DFT results

According to r2SCAN+D3(BJ), a sheet of Sn2Se3 (space group R-3m, No. 166) (1-layer) has a mean nearest-neighbor separation of 2.773 Å, an out-of-plane distance between the outermost atoms of 6.583 Å and a unit-cell parameter a of 3.982 Å.
According to r²SCAN, the (010) face of Rh2CuAl8 (space group C2/m, No. 12) (6.8 Å thick film) has a mean nearest-neighbor separation of 2.508 Å, a film thickness measured between the outermost atomic centers of 4.584 Å and a shortest interatomic distance of 2.441 Å.